Task: estimate the HISS result for an N dangling bond (backed by two Si and one Ga) with O in place of the N near the interface of Si3N4 on the polar faces of Al0.25Ga0.75N (1.4 Å into the amorphous Si3N4 from interface 1, the metal face, (0001), of Al0.25Ga0.75N against Si3N4) (remark: one site in one model; one charge is only metastable; the defect moves or rebonds away from this site; the same calculation in HSE06 missed its lab check).
Answer: transition level above valence band of Al0.25Ga0.75N (0/-1) 4.66 eV